1. ordered CsPbCl1.5I1.5 (No. 25), at a pressure of 1.5 GPa: PET-OMAD-S+D3(BJ) (machine-learned potential) atomic volume 37.7 Å3/atom
2. Sr2TiSnO6 (No. 225), (001) in-plane biaxial strain of +1%: PBEsol atomic volume 12.8 Å3/atom
3. ordered Cd0.5Hg0.5Se (No. 115): MACE-MPA-0 (machine-learned potential) atomic volume 30.7 Å3/atom
4. AlB5As6 (No. 38): LDA atomic volume 18.5 Å3/atom
5. MnHgVO4 (No. 63): PBE+U atomic volume 13.7 Å3/atom
6. WMo3 (P2/m), -0.75% biaxial strain in the (001) plane: SevenNet-l3i5 (machine-learned potential) atomic volume 15.9 Å3/atom
7. ordered Mo0.5W0.5S2 (No. 187), (0001) in-plane biaxial strain of -1%: PET-MAD-S 1.6+D3(BJ) (machine-learned potential) atomic volume 17.6 Å3/atom
8. Li2FeTe2 (No. 115), (001) in-plane biaxial strain of -0.5%: PBEsol (remark: not the ground state) atomic volume 24.3 Å3/atom